{"compound": "NH2/NH-terminated β-Si3N4(0001) (6.0 NH2 nm⁻², 6.0 NH nm⁻²)", "system": "loss peak (mostly the scissor of NH2 bonded to Si) in the infrared difference spectrum (after less before, reacting groups only, field normal to the surface, 20 cm-1 line width) of the step N-MoCl4* + NH3 → N-MoCl3(NH2)* + HCl (earlier: MoCl5 binds at N-H and loses Cl as HCl; one surface proton had also moved), cell area 1.5 nm²", "method": "r²SCAN+rVV10", "remark": "not checked against measurements; the product may have lower forms", "lost infrared intensity, normalised to one cell and quoted for a single line of matching height [km/mol]": 7.3}
{"compound": "α-cristobalite SiO2(101) with 4.9 single silanols per nm²", "system": "loss peak (mostly the O-H stretch of OH bonded to Si) in the infrared difference spectrum (after less before, reacting groups only, field normal to the surface, 20 cm-1 line width) of the step O-H* + Ru(EtCp)(dmpd) → O-Ru(EtCp)* + Hdmpd (dmpd = 2,4-dimethylpentadienyl), 1.6 nm² cell", "method": "r²SCAN+rVV10", "remark": "not checked against measurements; the product may have lower forms", "lost infrared intensity, normalised to one cell and quoted for a single line of matching height [km/mol]": 8.5}
{"compound": "otherwise uncovered (001) face of silicon in its 2×1 reconstruction", "system": "loss peak (mostly the Ge-H stretch of GeH bonded to three Si; the lower in wavenumber of 2 such) in the infrared difference spectrum (after less before, reacting groups only, field normal to the surface, 20 cm-1 line width) of the step H* + H* → H2(g) (at neighbouring atoms of two dimers in one row (Ge-H and Ge-H)), cell area 2.4 nm²", "method": "r²SCAN+rVV10", "remark": "not checked against measurements; this method's intensities are noisy on Si and Ge, and weak ones by twofold or more; the product may have lower forms", "lost infrared intensity, normalised to one cell and quoted for a single line of matching height [km/mol]": 20}